Ba3PbTi4O12 (space group I4mm) by PBE => energy relative to the composition-weighted average of PbTiO3 and BaTiO3 in their P4mm forms 2.016 meV per atom